Calculated properties

Formula, Case, Theory, Energy of formation [eV]
4H-Ag, "Agᵢ⁰ center, pure-element reservoirs, 36-atom supercell", EAM (force field), 4.12